First-principles data

According to rev-vdW-DF2, Pb5SnPt6 (R32, #155) (-2.25% equibiaxial strain in (0001)) has a DOS near EF (about ±0.4 eV) of 0.475 states/eV per atom, an energy relative to the unstrained structure of 12.09 meV per atom and an avg. in-plane stress (+ = tension) of -3.934 GPa.

At the r²SCAN level, Ba3Sr3S2Se4 (C2) shows a V/N of 33 A^3/atom.

At the LDA level, YHCl2 (P6_3/mmc, #194) shows an effective mass of electrons of 0.69 mₑ.

At the HSE06 level, InPtZr (F-43m, #216) shows a DOS near EF (about ±0.2 eV) of 1.583 states/eV per atom.

According to r2SCAN+D3(BJ)+SOC, TiAl5 (Cm) has a V/N of 16 A^3/atom.

At the r²SCAN level, B5N3As2 (Imm2, #44) shows a DOS near EF (about ±0.2 eV) of 0.025 states/eV per atom.

According to r²SCAN, Al2NP (Pmn2_1, #31) (remark: doubtful) has an effective mass of electrons of 0.36 mₑ.

According to LDA, AlRuCl6 (R-3m, #166) (+2% uniaxial deformation along [0001], cell otherwise fixed) (remark: not the ground state) has a magnetic moment per atom of 0.0 μB/atom.